{"formula": "tetragonal Ag3 Al1 Au4", "sg": "P4/mmm", "case": "neutral aluminum-on-gold antisite defect (12-fold site), 32-atom simulation cell", "xc": "r2SCAN+D3(BJ)", "D(E) averaged from about 0.4 eV below to about 0.4 eV above EF [states/eV per atom]": 0.258}
{"formula": "MgTiIrRh", "sg": "F-43m", "case": "neutral Ir-on-Mg antisite, 32-atom cell", "xc": "r2SCAN", "D(E) averaged from about 0.4 eV below to about 0.4 eV above EF [states/eV per atom]": 0.395}
{"formula": "tetragonal F6 K1 Pd1 Rb2", "sg": "I4/m", "case": "neutral potassium-on-rubidium antisite defect, 30-atom simulation cell", "xc": "r2SCAN+SOC", "D(E) averaged from about 0.4 eV below to about 0.4 eV above EF [states/eV per atom]": 0.286}
{"formula": "monoclinic Nb1 Ni1 P1 Zr1", "sg": "P21/m", "case": "neutral nickel-on-zirconium antisite defect, 32-atom simulation cell", "xc": "r2SCAN+rVV10", "D(E) averaged from about 0.4 eV below to about 0.4 eV above EF [states/eV per atom]": 0.677}
{"formula": "orthorhombic Ba1 Fe1 Ni1 P2", "sg": "Imm2", "case": "cesium replacing barium, substituted fraction x = 1/6", "xc": "HSE06", "D(E) averaged from about 0.4 eV below to about 0.4 eV above EF [states/eV per atom]": 0.343, "total spin moment ms of the cell [μ_B]": 0.000, "largest single-site spin moment (m_max) [μ_B]": 2.808}
{"formula": "tetragonal Si2 Ti2 V1", "sg": "P4/mbm", "case": "arsenic replacing silicon, substituted fraction x = 1/12", "xc": "LDA", "D(E) averaged from about 0.4 eV below to about 0.4 eV above EF [states/eV per atom]": 0.629}
{"formula": "trigonal C2 Mo2 Nb1 Ta1", "sg": "P3m1", "case": "neutral vacancy on the carbon sublattice (next to 3 Mo and 3 Ta), 24-atom simulation cell", "xc": "MS-B86bl", "D(E) averaged from about 0.4 eV below to about 0.4 eV above EF [states/eV per atom]": 0.532}
{"formula": "tetragonal Si1 Zr2", "sg": "I4/mcm", "case": "barium replacing zirconium, substituted fraction x = 1/16", "xc": "PBEsol", "D(E) averaged from about 0.4 eV below to about 0.4 eV above EF [states/eV per atom]": 0.693}